DFT results

Compound; Symmetry; System; Functional; Remark; Result
ordered Cs0.5Na0.5Cl; Cmcm; constrained to the CsInCl2 lattice; GGA-PBE; -; "mean distance to the nearest neighbour 2.999 Å; mean distance from the Na site to its 5 nearest neighbours 2.915 Å"
modderite (CoAs); -; (001) biaxial strain, ε_∥ = +3%, ε_⊥ = 0; GGA-PBE; -; "mean distance to the nearest neighbour 2.341 Å; shortest distance from As to its first shell of neighbours 2.341 Å; longest distance from As to its first shell of neighbours 2.533 Å"
Rb2OsCl3Br3; Fmm2; constrained to the K2OsCl3Br3 lattice; GGA-PBEsol; -; "mean distance to the nearest neighbour 2.632 Å; mean distance from the Rb site to its 12 nearest neighbours 3.520 Å"
PdAu; R-3m; (10-10) biaxial strain, ε_∥ = +2.25%, ε_⊥ = 0; GGA-PBEsol; -; "mean distance to the nearest neighbour 2.846 Å; shortest distance from Au to its first shell of neighbours 2.846 Å; longest distance from Au to its first shell of neighbours 2.893 Å"
Cr3SiO8; Pmmm; +2.4% axial strain along [001] at fixed cross-section; GGA-PBE; -; "mean distance to the nearest neighbour 1.872 Å; shortest distance from O to its first shell of neighbours 1.841 Å; longest distance from O to its first shell of neighbours 2.036 Å"
Ga3Sb2P5; Cm; constrained to the Ga3Al2P5 lattice; GGA-PBE; doubtful: a control may not isolate what it is meant to, or may not be quite as described; "mean distance to the nearest neighbour 2.378 Å; mean distance from the Sb site to its 4 nearest neighbours 2.693 Å"
TiNbO4; Cmmm; +3.38% [001]/[010] shear strain; GGA-PBEsol; -; "mean distance to the nearest neighbour 1.983 Å; shortest distance from Ti to its first shell of neighbours 1.971 Å; longest distance from Ti to its first shell of neighbours 1.990 Å"
AlI3; -; nanosheet, in-plane strain: +3%, biaxial; r²SCAN; -; "mean distance to the nearest neighbour 2.791 Å; height between the outermost atoms 3.156 Å; shortest distance from I to its first shell of neighbours 2.791 Å; longest distance from I to its first shell of neighbours 2.791 Å"
HfTiSe4; -; sheet, +1.5% biaxial strain in its plane; GGA-PBE; -; "mean distance to the nearest neighbour 2.616 Å; height between the outermost atoms 3.119 Å; shortest distance from Se to its first shell of neighbours 2.603 Å; longest distance from Se to its first shell of neighbours 2.679 Å"
HgMnSSe; R3m; constrained to the CdMnSSe lattice; GGA-PBEsol; -; "mean distance to the nearest neighbour 2.588 Å; mean distance from the Hg site to its 6 nearest neighbours 2.894 Å"
NbSi2CGe2; P3m1; constrained to the ZrSi2CGe2 lattice; GGA-PBEsol; -; "mean distance to the nearest neighbour 2.233 Å; mean distance from the Nb site to its 10 nearest neighbours 2.963 Å"
WSn2; P6222; constrained to the WPb2 lattice; GGA-PBEsol; -; "mean distance to the nearest neighbour 2.953 Å; mean distance from the Sn site to its 14 nearest neighbours 3.255 Å"
TiSSe; P3m1; constrained to the HfSSe lattice; PBE+D3(BJ); -; "mean distance to the nearest neighbour 2.509 Å; mean distance from the Ti site to its 6 nearest neighbours 2.537 Å"
HgSnBr6; -; nanosheet; GGA-PBE; -; "mean distance to the nearest neighbour 2.686 Å; height between the outermost atoms 3.131 Å; lattice constant a 7.043 Å; mean distance from the Hg site to its 6 nearest neighbours 2.862 Å"
CsPt2Se3; R-3m; (10-10) biaxial strain, ε_∥ = +2%, ε_⊥ = 0; LDA; -; "mean distance to the nearest neighbour 2.623 Å; shortest distance from Se to its first shell of neighbours 2.437 Å; longest distance from Se to its first shell of neighbours 2.521 Å"
HfSSe; P3m1; (0001) biaxial strain, ε_∥ = +1%, ε_⊥ = 0; PBE+D3(BJ); -; "mean distance to the nearest neighbour 2.587 Å; shortest distance from Se to its first shell of neighbours 2.677 Å; longest distance from Se to its first shell of neighbours 2.677 Å"